First-principles data

When O interstitial at the asymmetric Σ17 (1 -5 5)/(-7 -1 1) grain boundary in bcc Mo (misorientation 61.9°) (60 sites prescreened with a machine-learned potential, this one at rank 26 from the most stable, 0.71 solute atoms per square nanometre) is calculated with DFT-r2SCAN (remark: not checked against measurements), the segregation energy, E_seg = E(segregated) − E(most stable site in bulk Mo) is -1.80 eV.